Calculated properties

HfO2/SiO2/Si(001), Si atom (bonded to 4 Si at 2.36 to 2.38 Å; 5.6 Å from the defect's centre; 1.7 Å into the Si from the Si/SiO2 interface at the channel's upper face) at interstitial H (charge 0; spin moment 1 μB; 1.4 Å into the amorphous SiO2 from the Si/SiO2 interface at the channel's upper face) in a stack by PBEsol ΔSCF on HSE06 geometries (remark: atoms' shifts narrowly missed their lab check; one small model of the interface; the mean of any spin-split line; the frozen core made Si's shifts 12% too large in test molecules) => Si 2p binding energy shift with respect to the average in the interior of defect-free silicon -0.08 eV